Simulation summary

According to r2SCAN+rVV10//rev-vdW-DF2, the reaction Ti(N(CH3)2)2Cl2* + Al(CH3)2* → Ti(N(CH3)2)2Cl* + Al(CH3)2Cl* on Al-terminated γ-TiAl(110) (remark: this method puts whole depositions too far uphill; the slab's lower magnetic state isn't used) has a surface reaction energy ΔE, each adsorbate in its own cell of -0.20 eV.

At the rev-vdW-DF2 level, the reaction Ru(dmbd)(CO)* → Ru(CO)* + dmbd* on Ru(10-11) (dmbd: 2,3-dimethylbutadiene) (remark: this method puts whole depositions too far uphill) shows a surface reaction energy ΔE, each adsorbate in its own cell of -0.06 eV.

According to rev-vdW-DF2//r2SCAN+rVV10, the reaction iPrOH → C3H7O* + H* (by C-H scission; iPrOH = isopropanol) on bare Cu(111) (0.88 nm² cell) (remark: not checked against measurements) has a reaction energy from the separated reactants to the adsorbed products, with the surface annealed of 0.47 eV.

At the r2SCAN+rVV10//rev-vdW-DF2 level, the reaction CH3* + O* → CH2* + OH* on Ir(111) (remark: not checked against measurements) shows a surface reaction energy ΔE, each adsorbate in its own cell of 0.13 eV.